Computed values

r2SCAN0 predicts that monoclinic InAlGaBP4 (Pm, #6) (remark: doubtful: it includes the strain energy of another functional's geometry) has an enthalpy of mixing ΔH_mix from the Amm2 end members InAl2BP4 and InGa2BP4 of 0.172 meV/atom.